First-principles data

With DFT-r2SCAN, we obtain for orthorhombic CaAgO2 (space group Cmme) an Ag–O nearest-neighbor distance of 2.12 Å and a Ca–O nearest-neighbor distance of 2.32 Å.

With DFT-r2SCAN, we obtain for rhombohedral Mg3MoO6 (space group R3) an effective mass of electrons of 3.00 m_0.

Calculations on monoclinic Ag2BiSbTe4 (space group P2/m) with r2SCAN+rVV10 yield an average Bader volume per Ag atom of 20.9 Å^3, an average Bader volume per Bi atom of 26.5 Å^3, an average Bader volume per Sb atom of 25.8 Å^3 and an average Bader volume per Te atom of 33.4 Å^3.

With r2SCAN+U, we obtain for monoclinic MnTiO4 (space group P21/c) a bulk elastic modulus of 235 GPa.

With r2SCAN+rVV10, we obtain for monoclinic BaAgNbSe4 (space group P21/m) an Ag 4d orbital occupancy per atom of 9.8, a centre of gravity of the occupied Ag 4d states with respect to the top of the valence band of -3.51 eV, a Ba 5p orbital occupancy per atom of 6.0, a centre of gravity of the occupied Ba 5p states with respect to the top of the valence band of -13.12 eV, a Nb 4d orbital occupancy per atom of 4.0 and a Se 4p orbital occupancy per atom of 4.7.

With DFT-r2SCAN, we obtain for Ru2AuGa3 (space group P4/mmm) a Ru–Ga nearest-neighbor distance of 2.54 Å and an Au–Ga nearest-neighbor distance of 2.78 Å.

With r2SCAN shifted to the HSE06 gap, we obtain for monoclinic Ag2PtF8 (space group C2/m) a theoretical absorption onset energy minus bandgap of 0.22 eV, a direct absorption onset at α = 10 μm⁻¹ of 2.22 eV, a direct optical absorption coefficient α at λ = 589 nm of 0.00 per μm and an ideal solar conversion efficiency of a 0.5 micron thick PV cell without phonon-assisted absorption of 16.7 %.

With DFT-r2SCAN, we obtain for orthorhombic Sc6Rh2In (space group Immm) a magnetization M of 0.04 μ_B/atom.

With DFT-r2SCAN, we obtain for orthorhombic ordered Fe7Ga0.5Al0.5 (space group Cmmm) a NN Fe–Fe separation of 2.45 Å, a Fe–Al nearest-neighbor distance of 2.50 Å and a Fe–Ga nearest-neighbor distance of 2.50 Å.

With r2SCAN+rVV10, we obtain for K3Ce2ZrSe6 (space group C2/m) an E_hull of 36 meV per atom, a cohesive energy per atom of 4.65 eV atom⁻¹ and a ρ_calc of 4.54 g/cm^3.

With DFT-r2SCAN, we obtain for monoclinic Tl5NpO6 (space group C2/m) an average Bader volume per Tl atom of 27.7 Å^3, an average Bader volume per Np atom of 13.3 Å^3 and an average Bader volume per O atom of 14.0 Å^3.

Calculations on NiPd3Cu4 (space group P4/mmm) with DFT-r2SCAN yield a C11 of 198 GPa, a C12 of 162 GPa, a C13 of 165 GPa, a C33 of 202 GPa, a C44 of 108 GPa and a C66 of 113 GPa.

Calculations on YZrRh2 (space group P4/mmm) with DFT-r2SCAN yield a plasma frequency of 5.11 eV, an rms band velocity at the Fermi level of 5.18 ×10⁵ m/s, a bulk resistivity × electron mean free path of 10.4 ×10⁻¹⁶ Ω m², a lowest Drude plasma frequency of 4.87 eV, a maximum plasma energy ħω_p of 5.54 eV and a resistivity–mean free path product along the best axis of 9.55 ×10⁻¹⁶ Ω m².

Calculations on trigonal Ac3Zn2CoO9 (space group P-3m1) with DFT-HSE06 yield a theoretical band gap in one spin channel of 2.84 eV.

Calculations on triclinic K4ZnSi2O7 (space group P-1) with DFT-r2SCAN yield an effective mass of electrons of 0.55 m_0.

Calculations on trigonal Sc2PtGa3 (space group P3m1) with DFT-r2SCAN yield a Ga 4p orbital occupancy per atom of 2.4 and a gallium 4p band centre (filled states only, Fermi level at zero) of -3.03 eV.

Calculations on orthorhombic quicksilver (space group Cmmm) with DFT-r2SCAN yield an average Bader volume per Hg atom of 26.4 Å^3.

With r2SCAN+rVV10, we obtain for monoclinic C4H6ClN3Zn (space group P21/c) an average Bader volume per Zn atom of 11.4 Å^3, an average Bader volume per C atom of 8.5 Å^3, an average Bader volume per N atom of 13.1 Å^3, an average Bader volume per H atom of 6.3 Å^3 and an average Bader volume per Cl atom of 33.6 Å^3.

Calculations on monoclinic BaYb6Si7O24 (space group P21/m) with DFT-HSE06 yield a theoretical minimum direct band gap of 4.84 eV.

Calculations on rhombohedral Sc3Zr5N8 (space group R-3m) with DFT-r2SCAN yield a real part of the dielectric function at 633 nm of -7.3 and an imaginary permittivity ε″ at 633 nm of 1.2.

With DFT-HSE06, we obtain for monoclinic InAlS3 (space group P21/m) a theoretical minimum direct band gap of 2.81 eV and a theoretical E_g^SOC of 2.79 eV.

Calculations on orthorhombic AgInSeS (space group I212121) with DFT-HSE06 yield a theoretical minimum direct band gap of 1.23 eV and a theoretical E_g^SOC of 1.22 eV.

Calculations on orthorhombic La2Ni4In3 (space group Cmce) with DFT-r2SCAN yield a volume of 19.2 Å^3/atom.

With DFT-r2SCAN, we obtain for orthorhombic ScMnGe (space group Pnma) a zz component of the Sc electric-field-gradient tensor in its principal axis system of 0.74 ×10²¹ V/m², an asymmetry parameter of the electric field gradient at Sc of 0.24, an unsigned quadrupole coupling constant (QCC) of Sc of 3.93 MHz, a highest zero-field quadrupole resonance frequency of the Sc nuclei of 0.837 MHz, a zz component of the Mn electric-field-gradient tensor in its principal axis system of 1.31 ×10²¹ V/m² and an asymmetry parameter of the electric field gradient at Mn of 0.86.